[PBEsol+D3] tetragonal LiO4I [I41/a, No. 88], 2D sheet, 3 layers (remark: doubtful): direction-averaged hole mass mh (harmonic mean) = 3.364 m_0
[LDA] monoclinic YSc3AlN5 [Cm, No. 8] (remark: doubtful: the gap is so narrow that the bands may be inverted): direction-averaged hole mass mh (harmonic mean) = 0.400 m_0
[PBE+D3] monoclinic SnGeS4 [P2/m, No. 10] (remark: doubtful): direction-averaged hole mass mh (harmonic mean) = 0.790 m_0
[PBEsol] monoclinic SnSi3O8 [C2, No. 5] (remark: doubtful): direction-averaged hole mass mh (harmonic mean) = 4.048 m_0